DFT results

compound & space group & case & theory & ionization energy [eV] & observed \\
\hline
CaPb$_2$Te$_3$ (11$\bar{2}$0) surface & P$\bar{3}$m1, No. 164 & thickness t = 11.3 Å & LDA & 4.77 & - \\
SnTeS4 & Pmn21 & sheet, 3 layers & LDA & 5.93 & - \\
SrW$_2$O$_6$ (010) surface & C2/m, No. 12 & thickness t = 8.8 Å & r2SCAN+rVV10 & 6.16 & - \\
Ag$_2$CuPS$_4$ (100) surface & I$\bar{4}$, No. 82 & thickness t = 13.8 Å & r²SCAN & 5.87 & - \\
MgZrN2 & I41/amd & (101) surface, 8.0 Å film & GGA-PBEsol & 4.36 & - \\
ordered Cd$_{0.2}$Zn$_{0.8}$Se$_{0.8}$Te$_{0.2}$ (11$\bar{2}$0) surface & R3m, No. 160 & thickness t = 4.1 Å & HSE & 6.33 & - \\
Mg5S4Se & I4/mmm & (100) surface, 7.4 Å film & GGA-PBEsol & 4.67 & - \\
Sr$_2$RuH$_6$ (110) surface & Fm$\bar{3}$m, No. 225 & thickness t = 10.6 Å & HISS+SOC & 5.10 & - \\
gallium monophosphide (001) surface & P4$_2$/mnm, No. 136 & thickness t = 7.7 Å & HSE12s & 6.01 & GaP (F-43m): ionisation energy = 5.86 eV \\
KSnFBr$_2$ & P2$_1$/m, No. 11 & sheet, 1-layer & HSE12s & 6.50 & - \\
KNaMoO$_2$F$_4$ (100) surface & P4/nmm, No. 129 & thickness t = 6.0 Å & r²SCAN & 7.43 & - \\
FeSbSe (010) surface & P2$_1$/c, No. 14 & thickness t = 6.0 Å & GGA-PBEsol & 4.78 & - \\
Cs$_2$HgClBr$_3$ (100) surface & Immm, No. 71 & thickness t = 13.6 Å & PBEsol+D3(BJ) & 5.31 & - \\
KSnFI$_2$ & P2$_1$/m, No. 11 & sheet, 1-layer & r2SCAN+D3(BJ) & 5.73 & - \\
strontium dioxide (100) surface & Cmcm, No. 63 & thickness t = 7.7 Å & r2SCAN+D3(BJ) & 4.30 & - \\
Ag2HgGeS3Te & Cm & (010) surface, 4.0 Å film & r2SCAN+D3(BJ) & 5.88 & - \\